DFT results

HSE06 hybrid DFT run on interstitial C near the interface of SiO2 on 4H-SiC(11-20), 6.4 Å into the 4H-SiC from interface 1, bonded to 1 C + 2 Si at charge +2, bonded to 1 C + 3 Si at charge -2 (remark: one site in one model; shallow levels aren't counted) finished: stable charge with the Fermi level at the VBM of 4H-SiC = 2 e, stable charge with the Fermi level at the CBM of 4H-SiC = -2 e